First-principles data

Hf2CN in R-3m by PBE => ρ 13.06 g/cm³, mean NN distance 2.294 Å, a 3.253 Å, cell parameter along the c axis 15.94 Å, mean distance d_avg of the 6 nearest atoms from the Hf site 2.300 Å